First-principles data

| Compound | Theory | E_singlet − E_triplet [eV] |
|---|---|---|
| 3C-SiC:NV⁻ (side C, strain ε = (+0.1%, +2%, −1.9%)) | r2SCAN energies of spin-polarised determinants | 0.057 |
| NV⁻ in 3C-SiC with back C at (−0.8, −0.8, 0)% strain | r2SCAN energies of spin-polarised determinants | 0.12 |
| NV⁻ center in diamond with Ge at the back site under (−0.5, −0.5, 0)% strain | r2SCAN energies of spin-polarised determinants | 0.21 |